DFT results

C24F16N2 [P2_1/c, No. 14]; DFT-LDA (remark: doubtful: it includes the strain energy of another functional's geometry); formation energy per atom: -0.7 eV/atom
CdMg3CsSb3 [Pmm2, No. 25]; r2SCAN+D3(BJ); formation energy per atom: -0.5 eV/atom
LaZrPd2Ge2 [P-3m1]; MACE-MPA-0 (machine-learned potential); formation energy per atom: -0.9 eV/atom
BiMgF6 [C2/m, No. 12]; r2SCAN+D3(BJ); formation energy per atom: -2.7 eV/atom
Zn2Cd3MgSe6 [P3m1, No. 156]; GGA-PBEsol; formation energy per atom: -0.7 eV/atom
La2MgSrO5 [Immm, No. 71]; MACE-MPA-0 (machine-learned potential); formation energy per atom: -3.2 eV/atom
Ti2TaSiC4 [P3m1, No. 156]; MS1 (remark: doubtful: it includes the strain energy of another functional's geometry); formation energy per atom: -0.1 eV/atom
TiPd2CoSi4 [Pm]; DFT-LDA (remark: doubtful: it includes the strain energy of another functional's geometry); formation energy per atom: -0.5 eV/atom
InNi2PdSb [P3m1, No. 156]; MACE-MPA-0 (machine-learned potential); formation energy per atom: -0.3 eV/atom
Sn3HfSSe7 [Cm]; mBEEF (remark: doubtful: it includes the strain energy of another functional's geometry); formation energy per atom: -0.6 eV/atom
BaCaScTiO6 [F-43m]; MS-B86bl; formation energy per atom: -2.9 eV/atom
VNi4Si3 [Cmm2, No. 35]; HSE; formation energy per atom: -0.3 eV/atom
Al5CuAgRh [P3m1, No. 156]; GGA-PBEsol; formation energy per atom: -0.3 eV/atom
SnAgRhZr [F-43m, No. 216]; BLYP; formation energy per atom: -0.3 eV/atom
Zr2TaTe6 [C2/m]; r2SCAN+rVV10 (remark: doubtful: it includes the strain energy of another functional's geometry); formation energy per atom: -0.8 eV/atom
NiIrMnV [Pmmm, No. 47]; RPA@PBEsol (remark: doubtful: it includes the strain energy of another functional's geometry); formation energy per atom: -0.3 eV/atom
ScWFe [Imma]; GGA-PBEsol; formation energy per atom: -0.1 eV/atom
PdS6Br2 [P-1]; rev-vdW-DF2; formation energy per atom: -0.3 eV/atom
TlTaF8 [Amm2]; DFT-LDA (remark: doubtful: it relaxed to a cell whose proportions differ from the given one's by over 8%); formation energy per atom: -2.8 eV/atom
C26H12Cl4GaS14 [P2_1/m, No. 11]; r2SCAN+D3(BJ); formation energy per atom: -0.1 eV/atom
Pb2CaTe2Se [Immm, No. 71]; r²SCAN; formation energy per atom: -1.0 eV/atom
AuAg2RbSe2 [C2/m, No. 12]; r2SCAN+D3(BJ)-ATM; formation energy per atom: -0.5 eV/atom
NiRuF6 [R-3, No. 148]; MS-PBEl; formation energy per atom: -1.7 eV/atom
ordered AlAs0.4Sb0.6 [R3m, No. 160]; GGA-PBEsol; formation energy per atom: -0.2 eV/atom